Computed values

Within MACE-MPA-0 (machine-learned potential), O6 Sc2 Ti1 V1 (R3, No. 146) (remark: not the ground state; without LO-TO splitting) is found to have a highest phonon wavenumber at q = 0 (without LO–TO splitting) of 618 cm⁻¹.
Ge2 S1 Se2 Sn2 Te1 (Cm, No. 8) (at 0.5 GPa) was studied in HSE06, where its calculated lowest direct band-gap energy E_dir equals 0.891 eV.
Within TM, Ga6 In1 P7 (I-4m2, No. 119) (+2% biaxial strain in the (110) plane) is found to have a calculated energy gap of 1.27 eV.
ScVO3 (Pnma) (+0.5% uniaxial strain along [010]) was studied in r²SCAN, where its total magnetic moment per atom equals 0.40 μ_B/atom.